{"formula": "trigonal Te", "sg": "P3_121", "xc": "DFT-r2SCAN", "theoretical lowest direct band-gap energy E_dir [eV]": 0.522, "lab value": "band gap = 0.33 eV (298 K)"}